Relaxed structures from a DFT study of Si on Ga's site near the interface of amorphous Al2O3 on amorphous InGa3Zn2O8

They can include metastable forms and reference structures, such as a clean host or a free molecule. Learned potentials proposed many of the starting structures, and made any amorphous part.

A periodic cell (Al52Ga29In10O158SiZn20, net moment 1 μB), relaxed in r2SCAN:
270
Lattice="11 0 0 0 11 0 0 0 25.3497" pbc="T T T"
Ga 8.36 3.908 0.219
O 7.859 9.376 0.214
O 0.284 9.903 0.272
In 2.506 3.897 0.432
Zn 7.559 0.336 0.712
Zn 3.602 0.672 0.684
O 5.592 7.184 0.699
Ga 9.58 9.092 0.919
Ga 5.532 5.228 0.965
Ga 3.439 7.338 1.002
O 8.941 5.471 1.136
O 5.771 3.192 1.199
O 3.674 5.464 1.154
O 1.513 7.725 1.193
In 10.979 6.189 1.25
O 8.975 2.825 1.598
O 2.98 2.283 1.675
Zn 10.919 2.864 1.69
O 3.289 10.09 1.722
O 0.352 0.982 1.757
Zn 1.434 9.704 1.899
O 8.976 10.558 2.119
O 6.257 0.355 2.173
O 0.782 4.46 2.316
O 9.855 7.801 2.32
Ga 6.019 2.1 2.618
Zn 8.29 6.401 2.749
O 5.991 5.506 2.802
O 3.927 7.808 2.786
O 7.243 7.995 3.087
Ga 10.273 0.38 3.157
Zn 8.697 3.668 3.273
Ga 5.615 7.279 3.36
Ga 3.846 9.852 3.447
Ga 2.803 2.007 3.458
In 7.276 10.012 3.455
O 0.368 9.832 3.599
O 4.627 2.541 3.865
O 7.266 2.465 3.929
Zn 4.753 4.578 3.914
O 0.927 6.717 3.864
Ga 10.691 8.075 3.959
O 2.86 0.334 4.128
Ga 1.249 4.807 4.075
O 9.989 1.875 4.261
O 8.718 5.247 4.289
Zn 2.773 7.133 4.315
O 5.413 9.745 4.394
O 1.734 2.946 4.58
O 3.086 5.215 4.687
O 8.654 10.689 4.905
O 2.951 8.898 5.049
Zn 1.597 10.325 5.123
Ga 8.289 1.531 5.199
O 5.17 7.2 5.19
Ga 5.453 2.447 5.571
O 5.878 4.256 5.629
O 10.042 8.025 5.652
Zn 10.698 2.905 5.847
O 0.501 4.71 5.822
Ga 4.626 8.835 5.978
O 6.627 1.136 6.093
In 7.806 4.986 6.191
Zn 4.806 5.836 6.448
O 8.736 2.882 6.483
In 2.423 3.889 6.546
Zn 10.719 6.331 6.583
O 4.011 2.431 6.748
In 9.097 9.583 6.682
O 0.58 10.325 6.714
O 4.535 10.418 7.01
O 7.075 9.141 7.21
O 0.939 2.473 7.434
Ga 6.321 10.81 7.383
O 9.154 5.777 7.486
O 1.26 7.087 7.508
Zn 1.579 0.645 7.68
O 6.317 5.971 7.685
O 3.619 5.107 7.796
O 4.228 8.011 7.814
Ga 0.826 8.796 7.804
O 8.795 0.264 8.039
Ga 4.431 1.911 8.456
In 8.03 2.227 8.465
Zn 2.838 6.743 8.622
O 10.094 8.981 8.573
O 6.111 1.159 8.698
Ga 3.871 9.752 8.69
In 6.213 7.802 8.789
O 3.132 0.715 8.892
Ga 5.496 4.805 9.004
O 2.051 9.444 8.969
Ga 0.364 2.706 9.214
O 7.164 3.983 9.184
Zn 8.827 5.132 9.256
O 9.653 3.222 9.522
O 0.22 0.849 9.726
O 4.516 3.273 9.689
O 5.491 9.671 9.653
Ga 9.576 10.867 9.733
O 1.633 3.923 9.811
O 7.824 7.272 10.023
Ga 9.54 7.894 9.971
O 5.096 6.254 10.108
Zn 1.875 0.015 10.332
O 10.228 6.247 10.268
O 8.21 0.968 10.549
Zn 6.314 0.218 10.55
O 2.358 6.913 10.705
Ga 3.087 3.322 10.829
O 9.713 9.445 11.077
In 0.838 5.389 11.156
O 2.986 9.834 11.348
O 2.449 1.74 11.545
In 9.104 2.593 11.619
Zn 7.54 6.287 11.69
Ga 4.188 6.471 11.685
Ga 2.142 8.372 11.946
O 10.968 3.507 11.979
O 3.458 4.693 12.042
O 5.342 0.991 12.072
O 8.196 4.547 12.145
Zn 3.648 0.221 12.513
O 5.956 7.26 12.453
Ga 1.044 1.538 12.795
O 10.257 1.08 12.851
Ga 9.762 9.117 12.908
O 0.549 8.299 12.983
O 3.38 7.494 13.059
O 8.281 7.924 13.155
O 0.666 5.614 13.271
Ga 6.156 1.956 13.359
O 1.936 0.05 13.51
O 8.002 2.167 13.583
Si 6.693 8.221 13.575
O 5.974 3.753 13.656
Al 0.077 4.03 13.689
Al 7.853 4.108 13.823
Zn 4.096 4.214 13.755
O 6.529 9.834 13.779
O 1.3 2.821 14.066
Al 0.702 7.028 14.255
O 9.73 10.024 14.496
Ga 9.466 0.955 14.597
O 9.567 4.014 14.593
O 7.538 5.596 14.802
Al 3.655 7.516 14.872
O 4.251 5.778 15.026
O 5.99 7.644 15.01
O 5.507 1.354 15.052
O 3.412 9.328 15.098
Al 2.041 10.494 15.149
Al 6.468 10.835 15.246
O 2.057 6.775 15.306
O 10.348 7.272 15.309
O 3.33 3.464 15.479
Al 5.925 5.794 15.622
O 8.04 0.401 15.847
Al 1.475 2.508 15.838
Al 8.798 6.503 15.757
O 10.572 1.895 15.908
Al 2.554 5.119 15.891
O 2.352 0.976 16.036
Al 10.031 8.986 15.991
Al 4.824 2.704 16.139
O 0.875 4.274 16.086
O 0.748 9.65 16.054
O 8.367 8.23 16.173
Al 9.891 3.576 16.394
O 5.871 4.128 16.465
O 5.801 9.799 16.482
Al 4.135 9.386 16.741
Al 6.7 8.249 16.758
O 8.169 2.86 16.945
O 9.047 5.178 16.934
O 4.111 7.655 16.933
O 6.738 6.407 17.162
Al 7.389 4.396 17.365
Al 8.042 1.194 17.453
O 4.413 1.952 17.64
O 2.722 5.308 17.623
O 2.981 10.217 17.649
O 1.641 2.544 17.796
Al 1.238 9.629 17.793
Al 2.781 1.045 17.922
Al 2.979 6.983 18.137
O 10.304 9.116 18.105
O 10.396 3.465 18.217
O 1.518 7.959 18.229
O 6.625 0.602 18.321
Al 1.27 4.347 18.26
O 9.456 0.799 18.448
Al 0.015 1.805 18.545
O 6.94 8.552 18.486
O 0.993 0.214 18.591
O 0.211 5.745 18.551
Al 7.345 6.839 18.943
Al 9.565 5.067 18.954
Al 10.858 7.439 18.952
O 7.597 4.795 19.075
O 9.092 6.876 19.081
Al 5.241 1.561 19.201
Al 9.561 10.249 19.343
Al 6.473 10.066 19.425
O 4.803 9.361 19.628
O 3.505 0.953 19.66
O 3.572 6.814 19.766
O 1.954 4.263 20.036
O 6.07 2.912 20.118
O 6.056 6.449 20.096
O 8.072 10.107 20.232
O 0.552 1.899 20.261
Al 1.079 0.158 20.486
Al 6.228 4.703 20.526
O 5.81 0.466 20.619
Al 4.998 7.843 20.634
O 2.197 9.75 20.578
O 9.88 4.713 20.674
O 0.288 7.499 20.67
Al 3.874 10.481 20.672
Al 3.028 5.495 20.789
O 10.539 10.322 20.775
Al 1.393 3.054 21.226
O 4.452 4.595 21.36
Al 6.664 1.82 21.485
Al 0.144 5.831 21.543
Al 1.825 8.158 21.533
O 6.35 8.629 21.565
O 1.907 6.256 21.916
O 3.687 8.222 21.88
Al 7.714 9.592 21.896
O 8.343 2.353 21.965
O 7.274 4.883 22.026
Al 8.959 4.218 22.14
O 2.767 2.457 22.237
O 1.105 0.399 22.28
O 0.51 3.999 22.394
O 4.007 10.945 22.476
Al 10.721 10.181 22.6
Al 4.207 3.404 22.655
O 9.192 9.062 22.724
O 7.195 0.118 22.847
O 5.704 2.473 22.835
O 9.87 6.041 22.768
Al 2.574 0.838 23.047
O 0.91 8.827 23.035
Al 6.651 5.768 23.442
O 5.079 6.391 23.384
Al 8.537 1.381 23.466
Al 4.286 7.908 23.483
Al 5.463 10.81 23.524
Al 9.324 7.476 23.554
O 10.032 0.486 23.875
O 9.324 3.763 23.932
O 7.649 7.118 24.035
Al 0.09 3.977 24.071
O 5.462 9.144 24.128
O 4.093 3.496 24.416
O 2.96 8.014 24.636
O 2.161 0.565 24.701
Al 5.752 2.608 24.764
O 6.686 4.582 24.822
Al 1.133 8.39 24.784
O 5.168 0.874 24.894
O 7.578 1.928 24.863
O 0.966 5.178 24.997
O 10.341 7.709 24.991
O 0.561 2.604 25.082
Al 6.648 8.2 25.067
Al 0.45 0.758 25.235

A periodic cell (Al52Ga29In10O158SiZn20, charge +1), relaxed in r2SCAN:
270
Lattice="11 0 0 0 11 0 0 0 25.3497" pbc="T T T"
Ga 8.364 3.898 0.23
O 7.861 9.368 0.228
O 0.284 9.899 0.286
In 2.517 3.892 0.431
Zn 7.545 0.32 0.709
Zn 3.604 0.668 0.68
O 5.606 7.186 0.729
Ga 9.583 9.085 0.927
Ga 5.541 5.225 0.967
Ga 3.443 7.332 1.004
O 5.785 3.184 1.209
O 3.683 5.458 1.163
O 8.944 5.46 1.156
In 10.979 6.184 1.245
O 1.517 7.718 1.198
O 8.975 2.818 1.618
O 2.986 2.28 1.679
Zn 10.922 2.868 1.689
O 3.292 10.097 1.735
O 0.36 0.986 1.762
Zn 1.442 9.688 1.902
O 8.978 10.547 2.139
O 6.263 0.345 2.187
O 0.775 4.462 2.333
O 9.863 7.791 2.331
Ga 6.027 2.09 2.624
O 5.999 5.497 2.81
Zn 8.299 6.394 2.765
O 3.928 7.807 2.791
Ga 10.286 0.376 3.149
O 7.255 7.981 3.127
Zn 8.679 3.672 3.278
Ga 5.617 7.273 3.35
Ga 2.809 2 3.46
Ga 3.852 9.854 3.455
In 7.282 10.002 3.464
O 0.373 9.827 3.603
O 4.634 2.537 3.87
Zn 4.758 4.571 3.911
O 0.936 6.714 3.897
O 7.264 2.449 3.954
Ga 10.7 8.071 3.967
O 2.869 0.335 4.146
Ga 1.252 4.806 4.084
O 9.999 1.841 4.286
O 8.72 5.234 4.313
Zn 2.786 7.127 4.321
O 5.417 9.748 4.407
O 1.74 2.937 4.588
O 3.095 5.202 4.697
O 8.634 10.67 4.941
O 2.948 8.896 5.057
Zn 1.596 10.324 5.12
Ga 8.302 1.516 5.215
O 5.155 7.198 5.185
Ga 5.477 2.443 5.564
O 5.89 4.253 5.638
O 10.057 8.021 5.665
Zn 10.712 2.892 5.847
O 0.515 4.694 5.838
Ga 4.62 8.831 5.979
O 6.641 1.142 6.128
In 7.809 4.971 6.213
Zn 4.806 5.835 6.442
O 8.757 2.862 6.503
In 2.44 3.87 6.536
Zn 10.727 6.317 6.586
O 4.034 2.428 6.746
In 9.104 9.571 6.698
O 0.576 10.317 6.709
O 4.54 10.408 7.017
O 7.088 9.139 7.239
O 0.958 2.454 7.444
Ga 6.318 10.799 7.392
O 9.164 5.764 7.495
O 1.278 7.07 7.504
Zn 1.577 0.615 7.695
O 6.313 5.976 7.683
O 3.624 5.093 7.79
O 4.225 8.004 7.827
Ga 0.833 8.776 7.782
O 8.821 0.251 8.065
Ga 4.443 1.904 8.453
In 8.042 2.208 8.481
Zn 2.841 6.721 8.639
O 10.107 8.944 8.555
O 6.118 1.149 8.711
Ga 3.873 9.743 8.697
In 6.208 7.795 8.798
O 3.143 0.714 8.885
O 2.043 9.464 8.94
Ga 5.491 4.8 8.992
O 7.163 3.975 9.134
Ga 0.371 2.699 9.214
Zn 8.826 5.123 9.267
O 9.665 3.217 9.54
O 0.227 0.845 9.734
O 4.516 3.269 9.681
O 5.499 9.67 9.655
O 1.624 3.916 9.828
Ga 9.58 10.878 9.763
O 7.827 7.259 10.015
Ga 9.543 7.879 9.953
O 5.077 6.246 10.094
Zn 1.893 0.015 10.33
O 10.227 6.237 10.279
Zn 6.317 0.219 10.557
O 8.218 0.984 10.557
O 2.341 6.886 10.702
Ga 3.09 3.31 10.827
O 9.706 9.439 11.056
In 0.814 5.356 11.197
O 2.999 9.807 11.317
O 2.454 1.715 11.511
In 9.144 2.6 11.65
Zn 7.563 6.297 11.706
Ga 4.191 6.454 11.686
Ga 2.145 8.354 11.932
O 3.474 4.673 12.038
O 5.34 0.98 12.07
O 10.988 3.509 12.063
O 8.187 4.539 12.119
O 5.957 7.253 12.439
Zn 3.654 0.19 12.508
O 10.262 1.034 12.819
Ga 1.043 1.512 12.763
Ga 9.765 9.118 12.896
O 3.386 7.49 13.046
O 0.544 8.293 12.955
O 8.278 7.926 13.126
O 0.706 5.616 13.283
Ga 6.163 1.943 13.356
O 1.942 0.012 13.481
O 8.011 2.15 13.561
O 5.982 3.741 13.643
Si 6.689 8.218 13.564
Al 0.172 4.036 13.835
Al 7.86 4.108 13.807
Zn 4.102 4.192 13.756
O 6.531 9.831 13.769
O 1.383 2.749 14.024
Al 0.712 7.041 14.252
O 9.729 10.017 14.483
Ga 9.471 0.946 14.58
O 9.553 3.997 14.575
O 7.538 5.602 14.779
Al 3.671 7.518 14.863
O 5.513 1.347 15.046
O 4.249 5.771 15.009
O 5.982 7.64 14.996
O 3.43 9.328 15.09
Al 2.052 10.484 15.133
Al 6.471 10.827 15.243
O 2.067 6.803 15.306
O 10.348 7.274 15.293
O 3.339 3.461 15.483
Al 5.926 5.79 15.61
Al 8.799 6.5 15.743
O 8.044 0.399 15.837
Al 1.514 2.501 15.803
O 0.85 4.285 15.835
O 10.58 1.894 15.877
Al 2.54 5.126 15.856
O 2.366 0.961 16.027
Al 10.033 8.984 15.985
O 0.753 9.645 16.037
Al 4.834 2.7 16.136
O 8.367 8.227 16.158
Al 9.869 3.563 16.37
O 5.879 4.125 16.452
O 5.807 9.791 16.479
Al 4.141 9.376 16.74
Al 6.705 8.243 16.756
O 8.171 2.857 16.944
O 9.05 5.175 16.92
O 4.114 7.642 16.929
O 6.743 6.403 17.151
Al 8.044 1.189 17.446
Al 7.392 4.399 17.36
O 4.42 1.951 17.637
O 2.671 5.294 17.595
O 2.989 10.209 17.648
O 1.649 2.581 17.746
Al 1.244 9.63 17.778
Al 2.789 1.042 17.908
Al 2.969 6.969 18.123
O 10.31 9.122 18.095
O 10.422 3.475 18.181
O 1.517 7.958 18.22
O 6.63 0.6 18.319
O 9.464 0.802 18.434
Al 1.299 4.336 18.356
Al 0.021 1.806 18.516
O 6.946 8.547 18.483
O 1.011 0.23 18.564
O 0.228 5.736 18.569
Al 9.57 5.067 18.946
Al 7.352 6.834 18.938
Al 10.865 7.44 18.948
O 7.607 4.795 19.069
O 9.102 6.875 19.064
Al 5.246 1.564 19.2
Al 9.564 10.253 19.335
Al 6.477 10.064 19.419
O 4.808 9.36 19.624
O 3.504 0.959 19.654
O 3.574 6.793 19.749
O 6.075 2.913 20.122
O 1.986 4.248 20.069
O 6.063 6.446 20.094
O 0.572 1.912 20.23
O 8.077 10.108 20.228
Al 1.092 0.167 20.47
Al 6.238 4.702 20.532
O 5.809 0.466 20.617
Al 5.004 7.842 20.624
O 2.207 9.756 20.578
O 9.886 4.712 20.668
O 0.289 7.507 20.668
Al 3.885 10.49 20.666
Al 3.045 5.503 20.814
O 10.551 10.331 20.76
Al 1.398 3.035 21.25
O 4.468 4.601 21.382
Al 6.671 1.818 21.487
Al 0.141 5.838 21.538
Al 1.827 8.164 21.532
O 6.352 8.627 21.564
O 1.901 6.256 21.919
O 3.69 8.196 21.874
Al 7.718 9.588 21.892
O 8.352 2.35 21.971
O 7.284 4.881 22.031
Al 8.971 4.215 22.144
O 1.107 0.42 22.265
O 2.779 2.454 22.253
O 0.499 3.984 22.397
O 4.012 10.935 22.477
Al 10.728 10.189 22.588
Al 4.221 3.399 22.666
O 9.201 9.063 22.718
O 7.201 0.113 22.847
O 5.714 2.464 22.843
O 9.872 6.041 22.766
Al 2.579 0.828 23.047
O 0.919 8.84 23.036
Al 6.661 5.764 23.448
O 5.088 6.389 23.421
Al 8.542 1.373 23.468
Al 4.289 7.905 23.482
Al 5.469 10.804 23.524
Al 9.329 7.478 23.552
O 10.042 0.482 23.876
O 9.327 3.767 23.945
O 7.658 7.116 24.041
Al 0.093 3.971 24.077
O 5.466 9.138 24.132
O 4.107 3.488 24.428
O 2.964 8.014 24.64
O 2.162 0.552 24.7
Al 5.763 2.599 24.771
O 6.695 4.579 24.832
Al 1.137 8.392 24.785
O 5.181 0.863 24.904
O 7.589 1.92 24.872
O 0.974 5.17 25.004
O 10.346 7.706 24.992
O 0.567 2.6 25.09
Al 6.65 8.193 25.07
Al 0.453 0.753 25.237

A periodic cell (Al52Ga29In10O158SiZn20, charge +1), relaxed in r2SCAN:
270
Lattice="11 0 0 0 11 0 0 0 25.3497" pbc="T T T"
O 7.894 9.383 0.222
Ga 8.361 3.887 0.275
O 0.311 9.931 0.301
In 2.535 3.914 0.438
Zn 7.575 0.33 0.653
Zn 3.642 0.667 0.689
O 5.631 7.201 0.708
Ga 9.615 9.105 0.924
Ga 5.558 5.247 0.961
Ga 3.456 7.356 1.015
O 8.972 5.468 1.107
O 5.83 3.205 1.218
O 3.701 5.483 1.158
In 0.001 6.206 1.221
O 1.538 7.745 1.204
O 9.025 2.814 1.638
O 3.017 2.289 1.661
Zn 10.962 2.892 1.721
O 3.314 10.097 1.736
O 0.4 1.008 1.813
Zn 1.46 9.722 1.929
O 6.288 0.334 2.122
O 9.017 10.564 2.126
O 0.82 4.5 2.306
O 9.876 7.786 2.305
Ga 6.036 2.062 2.608
Zn 8.311 6.353 2.746
O 6.002 5.496 2.805
O 3.951 7.814 2.792
O 7.282 7.966 3.092
Ga 10.293 0.389 3.186
Zn 8.714 3.56 3.347
Ga 5.64 7.271 3.343
Ga 2.8 1.972 3.429
In 7.306 9.996 3.399
Ga 3.866 9.849 3.463
O 0.38 9.827 3.618
O 4.631 2.479 3.84
Zn 4.76 4.51 3.865
O 0.957 6.731 3.915
Ga 10.702 8.074 3.939
O 7.254 2.371 3.966
O 2.841 0.316 4.134
Ga 1.28 4.819 4.065
O 9.953 1.851 4.324
O 8.695 5.183 4.286
Zn 2.805 7.154 4.341
O 5.457 9.788 4.367
O 1.756 2.955 4.529
O 3.124 5.219 4.686
O 8.639 10.638 4.914
O 3.031 8.906 5.076
O 5.214 7.221 5.175
Zn 1.628 10.27 5.155
Ga 8.239 1.449 5.279
Ga 5.436 2.344 5.554
O 5.823 4.172 5.601
O 9.963 7.962 5.59
O 0.495 4.67 5.797
Zn 10.605 2.93 5.886
Ga 4.772 8.883 5.97
O 6.595 1.074 6.18
In 7.71 4.951 6.151
Zn 4.705 5.816 6.323
O 8.679 2.826 6.548
In 2.394 3.802 6.5
Zn 10.674 6.293 6.498
In 8.959 9.441 6.632
O 3.962 2.367 6.698
O 0.516 10.252 6.686
O 6.918 9.014 7.074
O 4.552 10.401 7.052
O 0.895 2.437 7.408
O 9.102 5.741 7.389
O 1.202 7.065 7.417
O 6.22 5.9 7.574
Ga 6.353 10.745 7.584
Zn 1.441 0.582 7.673
O 3.568 5.076 7.724
Ga 0.731 8.745 7.803
O 4.18 7.968 7.87
O 8.491 0.106 8.027
Ga 4.33 1.819 8.404
In 7.931 2.221 8.535
O 9.972 8.912 8.524
Zn 2.742 6.707 8.558
In 6.157 7.723 8.713
Ga 3.813 9.704 8.691
O 3.029 0.629 8.829
O 6.031 1.213 8.756
Ga 5.33 4.716 8.821
O 1.967 9.333 8.992
Zn 8.903 5.061 9.142
Ga 0.326 2.632 9.199
O 7.078 4.035 9.207
O 9.625 3.179 9.487
O 5.569 9.728 9.525
O 0.113 0.734 9.564
O 4.367 3.23 9.579
Ga 9.442 10.786 9.67
O 1.589 3.809 9.838
O 7.729 7.105 9.919
Ga 9.406 7.802 9.943
O 5.147 6.093 10.077
O 10.25 6.218 10.117
Zn 1.8 10.971 10.307
O 8.174 0.966 10.503
Zn 6.199 0.302 10.635
O 2.352 6.742 10.598
Ga 3.057 3.172 10.868
Zn 7.07 5.584 11.048
O 9.509 9.379 10.991
In 0.736 5.277 11.135
O 3.028 9.803 11.237
O 2.307 1.596 11.462
Ga 4.129 6.216 11.614
In 9.154 2.475 11.665
Ga 2.145 8.305 11.711
O 5.165 1.283 11.958
O 8.112 4.324 12.014
O 10.891 3.538 12.061
O 3.494 4.501 12.085
Zn 3.711 0.156 12.475
O 5.947 6.392 12.509
O 0.521 8.273 12.72
O 10.306 0.939 12.775
O 3.449 7.49 12.818
Ga 9.546 9.102 12.815
Ga 1.078 1.349 12.867
O 8.056 8.002 13.099
O 0.798 5.573 13.21
Ga 6.234 1.642 13.493
O 8.14 2.127 13.633
O 2.077 10.932 13.565
Al 7.848 4.047 13.744
Si 6.851 7.086 13.66
O 6.551 10.803 13.735
O 6.093 3.551 13.798
Al 0.157 4.03 13.812
Zn 4.315 4.165 13.804
O 1.349 2.711 14.005
Al 0.756 7.076 14.037
O 9.711 10.014 14.376
O 7.662 5.86 14.493
Ga 9.4 0.949 14.574
O 9.517 4.123 14.572
Al 3.708 7.533 14.566
O 5.801 7.548 14.866
O 4.122 5.777 15.015
O 10.392 7.308 15.072
O 3.511 9.236 15.139
O 2.069 6.927 15.158
Al 2.175 10.46 15.245
Al 6.482 0.003 15.438
O 5.543 1.521 15.412
O 3.294 3.503 15.517
Al 8.927 6.495 15.634
O 10.534 1.945 15.849
Al 1.547 2.553 15.787
O 0.818 4.333 15.755
Al 2.459 5.205 15.76
Al 10.119 8.999 15.775
O 8.139 0.347 16.017
O 2.366 0.998 16.07
O 0.755 9.672 16.058
Al 5.372 6.172 16.238
O 8.547 8.213 16.182
Al 4.791 2.861 16.287
Al 9.819 3.581 16.344
O 5.894 9.695 16.489
O 5.731 4.407 16.677
Al 4.228 9.236 16.782
O 8.99 5.228 16.86
O 8.085 2.915 16.953
Al 7.027 8.43 16.954
O 4.255 7.467 17.074
O 6.789 6.63 17.247
Al 7.369 4.482 17.374
Al 8.044 1.249 17.542
O 2.635 5.328 17.529
O 3.017 10.168 17.555
O 1.617 2.64 17.74
O 4.353 2.11 17.79
Al 1.228 9.641 17.816
Al 2.791 1.057 17.92
O 10.381 3.525 18.161
Al 2.942 6.935 18.186
O 1.553 7.969 18.232
O 10.399 9.167 18.295
O 6.61 0.628 18.385
Al 1.307 4.372 18.354
O 9.495 0.881 18.499
Al 0.039 1.86 18.512
O 1.072 0.277 18.555
O 0.239 5.775 18.556
O 7.171 8.674 18.661
Al 9.599 5.091 18.97
Al 7.415 6.889 19.049
Al 10.888 7.486 19.008
O 7.622 4.854 19.086
O 9.149 6.882 19.138
Al 5.236 1.592 19.262
Al 9.595 10.337 19.413
O 4.811 9.361 19.58
Al 6.508 10.097 19.612
O 3.46 0.928 19.688
O 3.588 6.786 19.788
O 2.001 4.299 20.081
O 6.088 6.482 20.146
O 0.604 1.955 20.224
O 6.124 2.908 20.186
O 8.132 10.361 20.354
Al 1.158 0.209 20.467
Al 6.261 4.703 20.555
Al 5.022 7.875 20.622
O 2.218 9.747 20.588
O 5.745 0.481 20.675
O 9.94 4.73 20.682
O 0.335 7.484 20.725
Al 3.899 10.477 20.686
O 10.615 10.386 20.81
Al 3.072 5.517 20.87
Al 1.445 3.05 21.251
O 4.505 4.617 21.396
O 6.418 8.788 21.425
Al 6.723 1.77 21.56
Al 0.198 5.826 21.591
Al 1.851 8.189 21.565
O 3.739 8.244 21.881
O 8.4 2.405 21.951
O 7.324 4.918 22.039
O 1.955 6.277 21.994
Al 7.774 9.71 21.961
Al 8.995 4.238 22.119
O 1.159 0.486 22.268
O 2.829 2.489 22.262
O 0.552 3.998 22.41
O 4.016 10.938 22.509
Al 10.778 10.262 22.613
Al 4.267 3.425 22.685
O 9.899 6 22.824
O 9.244 9.11 22.755
O 7.179 0.203 22.855
O 5.759 2.507 22.877
Al 2.619 0.868 23.069
O 0.96 8.895 23.057
O 5.129 6.43 23.385
Al 6.694 5.789 23.453
Al 9.369 7.498 23.548
Al 4.314 7.933 23.496
Al 5.49 10.839 23.527
Al 8.742 1.686 23.55
O 10.107 0.577 23.913
O 9.364 3.616 23.933
O 7.689 7.151 24.016
Al 0.131 3.978 24.085
O 5.52 9.156 24.101
O 4.138 3.526 24.444
O 2.192 0.576 24.718
O 2.995 8.045 24.651
Al 5.783 2.621 24.781
O 6.729 4.612 24.835
Al 1.169 8.434 24.799
O 5.203 0.888 24.912
O 7.614 1.982 24.904
O 0.994 5.198 24.987
O 10.385 7.734 24.984
O 0.619 2.633 25.126
Al 6.684 8.212 25.064
Al 0.499 0.785 25.278
